DFT results

hexagonal ordered Mg0.5Zn0.5O (11-20) (P-6m2, hexagonal), film 3.5 angstroms in thickness; DFT-PBE; surface energy per unit area: 0.99 J m⁻²
monoclinic Al3Cd2GaSe8 (C2, monoclinic); DFT (LDA); m_e*: 0.16 mₑ
hexagonal ordered Mg0.5Zn0.5Se (P63mc, hexagonal), copper-on-zinc substitution (Cu(Zn)), dopant: Cu, 25%; rSCAN (remark: doubtful: the moment doesn't fit the electron count, so bands are partly filled on this k-mesh); net μ_spin per cell: 0.575 Bohr magnetons; largest single-site spin moment (m_max): 0.233 Bohr magnetons
trigonal C3TaZr2 (10-10) (P-3m1, trigonal), film 5.6 angstroms in thickness; DFT (r2SCAN); surface energy per unit area: 3.42 J m⁻²
Ag3Cu2AuIn2 (Pmm2); optB88-vdW; volume per atom: 17.9 Å^3/atom
YIn2GaN4 (Cm), (010) surface, 3.6 Å film; DFT (r2SCAN); ionisation energy: 4.28 eV
monoclinic LiPS3 (C2/m, monoclinic), neutral sulfur-on-lithium antisite (S(Li)), 30-atom supercell, elemental reference states; DFT-PBEsol (remark: doubtful: it includes the strain energy of another functional's geometry); formation enthalpy: 3.92 eV
trigonal AlN3ScY (P3m1, trigonal); DFT (LDA); a-axis length: 3.157 angstrom; c-axis lattice parameter: 7.651 angstrom
wurtzite aluminum arsenide, neutral vacant arsenic site (Vac(As)), 36-atom host supercell, Al-rich regime; DFT-PBE (remark: doubtful: it includes the strain energy of another functional's geometry); formation enthalpy: 2.65 eV
rhombohedral ClINi (R3m, rhombohedral); hybrid DFT (HSE06); largest single-site spin moment (m_max): 1.546 Bohr magnetons
CdHg3I3Br5 (Pmm2); MACE-MPA-0+D3(BJ) (machine-learned potential); volume per atom: 35.9 Å^3/atom
beta-PbO (Pbcm), sheet, 1 layer; r²SCAN+rVV10; cleavage energy: 0.36 J m⁻²
In2Ga2AlAs5 (R3m), (11-20) surface, 8.3 Å film; AM05 (remark: doubtful: it includes the strain energy of another functional's geometry); surface energy per unit area: 0.55 J m⁻²
tetragonal InNi2Zr2 (100) (P4/mbm, tetragonal), film 3.6 angstroms in thickness; DFT-PBEsol; surface energy per unit area: 2.06 J m⁻²
orthorhombic ordered W0.25Mo0.75 (010) (Cmmm, orthorhombic), film 4.5 angstroms in thickness; EAM (force field); surface energy per unit area: 2.26 J m⁻²
SrAlGe (P-6m2); PET-MAD-S 1.6 (machine-learned potential); volume per atom: 25.4 Å^3/atom
tetragonal GePdPt5Si5 (P4mm, tetragonal), neutral vacant platinum site (Vac(Pt)) (site 5 of 5), 48-atom supercell; DFT-PBEsol; N(E) within ~0.4 eV of E_F: 0.208 states/eV per atom
IrCo4 (C2/m), (100) surface, 3.6 Å film; revPBE; N(E) within ~0.2 eV of E_F: 1.502 states/eV per atom; spin polarization ratio near the Fermi energy: -44.46 %; largest single-site spin moment (m_max): 1.880 Bohr magnetons
Ge2SiC (R3m), (11-20) surface, 7.1 Å film; rSCAN (remark: doubtful: it includes the strain energy of another functional's geometry); surface energy per unit area: 1.04 J m⁻²
θ-alumina (100), film 11.6 angstroms in thickness; PET-OMAD-S (machine-learned potential); surface energy per unit area: 0.73 J m⁻² [experiment: Al2O3 (phase not stated): mean surface energy = 0.905 J/m² (face)]
Be3CuO4 (Amm2); DFT (r2SCAN); N(E) within ~0.4 eV of E_F: 0.212 states/eV per atom; spin polarization ratio near the Fermi energy: -92.37 %; largest single-site spin moment (m_max): 0.612 Bohr magnetons
thortveitite-type magnesium pyroarsenate (110), film 15.3 angstroms in thickness; DFT-PBEsol; theoretical electronic band gap: 3.42 eV
PtS2 (Pa-3); DFT-PBEsol; N(E) within ~0.4 eV of E_F: 0.636 states/eV per atom
Co2NiAg (P3m1), Cu substituting for Ni (site 2 of 2), 12.5% Cu; DFT-PBEsol; a-axis length: 2.582 angstrom; c-axis lattice parameter: 16.85 angstrom; average nearest-neighbor distance at the 12-coordinate dopant site: 2.522 angstrom; relative change in volume per atom: 0.496 %
Ruddlesden–Popper cesium tetrachlorocadmate (100), film 10.8 angstroms in thickness; DFT-PBE; mean nearest-neighbour distance: 2.871 angstrom; distance between the top and bottom atomic planes of the slab: 8.695 angstrom; minimum nearest-neighbour distance: 2.522 angstrom
PdCo2Si6 (P-3m1), (10-10) surface, 9.8 Å film; CHGNet 0.3.0 (machine-learned potential); surface energy per unit area: 1.09 J m⁻²
4H-zinc sulfide (10-10), film 16.7 angstroms in thickness; HSEsol; ionisation energy: 6.54 eV [experiment: ZnS (phase not stated): ionisation energy = 7.5 eV (photothreshold)]
monoclinic O8PbSi2Sn (Pm, monoclinic); DFT-PBEsol; directionally averaged hole effective mass (harmonic mean): 2.755 mₑ
monoclinic O4TiW (Cm, monoclinic); DFT-PBEsol; formation energy from the elements: -2.45 eV per atom
Ba2RuSnO6 (Fm-3m); MACE-MPA-0 (machine-learned potential); volume per atom: 14.2 Å^3/atom
monoclinic cobalt monogermanide (100), film 11.3 angstroms in thickness; DFT (r2SCAN); work function Φ: 4.52 eV
1T-HfS2 (P-3m1), I substituting for S, under +1.6% of biaxial strain in the (0001) plane, 1 in 18; PBE+D3(BJ); ΔE_sub: 0.83 eV